compound & symmetry & system & theory & Bader charge on Fe at the saddle point [e] & transition-state iron magnetic moment [μ_B] & saddle-point relaxation volume [Å^3] & d$_{min}$(Fe-N) at the TS [Å] & d$_{min}$(Fe-W) at the TS [Å] \\
\hline
NW$_2$ & No. 141 & interstitial iron (Fe$_{\mathrm{i}}$) diffusion & DFT (r2SCAN) & -0.03 & 0 & 17.0 & 2.01 & 2.12 \\